First-principles data

[r2SCAN] strontium hafnium tin oxide Sr2HfSnO6 (No. 87) (remark: doubtful): directional harmonic mean hole mass ⟨1/mh*⟩⁻¹ = 2.059 mₑ